Calculated properties

## Y2NiPt3Ga2 (space group P3m1)
r2SCAN results
electric field gradient (EFG) Vzz at nickel nuclei: -2.83 ×10²¹ V/m²
ηQ(Ni): 0.00
magnitude of the Ni quadrupole coupling constant: 11.1 MHz
frequency of the uppermost Ni NQR line: 5.55 MHz